Computed values

compound	symmetry	method	result
tetragonal LaRhGeO	P4/nmm	DFT (r2SCAN)	mean La Bader volume 19.9 Å3; mean Rh Bader volume 19.8 Å3; mean Ge Bader volume 20.8 Å3; mean O Bader volume 13.6 Å3
orthorhombic Cs2VI5	Fmm2	r2SCAN+U+rVV10	mean Cs Bader volume 40.6 Å3; mean V Bader volume 13.0 Å3; mean I Bader volume 51.1 Å3
NaMnSeS	Pmmn	DFT (r2SCAN)	mean Na Bader volume 9.2 Å3; mean Mn Bader volume 11.1 Å3; mean Se Bader volume 34.4 Å3; mean S Bader volume 26.2 Å3
monoclinic Tl3Mg2UTe6	C2/m	r2SCAN+rVV10	mean Tl Bader volume 31.3 Å3; mean Mg Bader volume 7.0 Å3; mean U Bader volume 22.0 Å3; mean Te Bader volume 42.6 Å3
Ba3Sn2As4	C2/c	r2SCAN+rVV10	mean Ba Bader volume 29.6 Å3; mean Sn Bader volume 26.0 Å3; mean As Bader volume 40.0 Å3
orthorhombic La3Ir4Ge4	Immm	DFT (r2SCAN)	mean La Bader volume 20.8 Å3; mean Ir Bader volume 23.4 Å3; mean Ge Bader volume 17.5 Å3
orthorhombic La4CoInTe	Cmcm	DFT (r2SCAN)	mean La Bader volume 26.6 Å3; mean Co Bader volume 20.4 Å3; mean In Bader volume 48.9 Å3; mean Te Bader volume 46.0 Å3
tetragonal NiRhPt2	I4/mmm	DFT (r2SCAN)	mean Ni Bader volume 10.1 Å3; mean Rh Bader volume 13.7 Å3; mean Pt Bader volume 16.0 Å3
PbReO4I	Pmn21	DFT (r2SCAN)	mean Pb Bader volume 24.2 Å3; mean Re Bader volume 11.4 Å3; mean O Bader volume 16.4 Å3; mean I Bader volume 42.0 Å3
Y8Se3S4	C2/m	DFT (r2SCAN)	mean Y Bader volume 18.4 Å3; mean Se Bader volume 31.3 Å3; mean S Bader volume 27.9 Å3
Nb4Cr2Si5	Ibam	DFT (r2SCAN)	mean Nb Bader volume 14.3 Å3; mean Cr Bader volume 11.0 Å3; mean Si Bader volume 16.1 Å3
monoclinic bismuth indate	C2/c	DFT (r2SCAN)	mean Bi Bader volume 20.2 Å3; mean In Bader volume 11.8 Å3; mean O Bader volume 13.7 Å3